First-principles data

compound & space group & system & theory & magnetization M [μB per atom] & measured \\
\hline
cubic Co & Fm-3m & uniaxial strain ε = +1% along [111] & r²SCAN & 1.9 & unstrained Co (cubic, Fm-3m): saturation moment per atom 1.745 μB (0 K, absolute saturation) \\
Co2AgCu3 & Pm & on the lattice of Pt2AgCu3 & r²SCAN & 0.6 & - \\